| Crystal | Symmetry | System | Theory | Remark | Substitution energy [eV] |
|---|---|---|---|---|---|
| Sc2O2ClBr | - | selenium incorporated on the bromine sublattice (Se(Br)) in a sheet, 1 out of 4 | r2SCAN meta-GGA | - | 2.6 |
| cubic PdSe2 | - | zinc incorporated on the palladium sublattice (Zn(Pd)), 1 out of 8 | r2SCAN meta-GGA | - | -0.2 |
| orthorhombic SiSe2 | Ibam, orthorhombic | magnesium incorporated on the silicon sublattice (Mg(Si)), 1 out of 12 | HSE06+D3(BJ) | doubtful: it includes the strain energy of another functional's geometry | 1.4 |
| TaSn3S7Se | P3m1 | Sb substituting for Ta, 1 in 4 | rev-vdW-DF2 | doubtful: it includes the strain energy of another functional's geometry | 1.5 |
| rhombohedral BaAl | R-3m, rhombohedral | thallium incorporated on the aluminum sublattice (Tl(Al)), 1 out of 14 | DFT-LDA | doubtful: it includes the strain energy of another functional's geometry | -0.2 |
| Al2SnWO8 | Cm | Bi substituting for Sn, 1 in 4 | r2SCAN+D3(BJ)-ATM | - | 3.3 |
| monoclinic FeCo2NiB4 | Pm, monoclinic | ruthenium incorporated on the iron sublattice (Ru(Fe)), 1 out of 4 | optB86b-vdW | doubtful: it includes the strain energy of another functional's geometry | 0.6 |
| φ-AgIn2 | - | gold incorporated on the indium sublattice (Au(In)), 1 out of 16 | DFT (PBEsol) | - | 0.2 |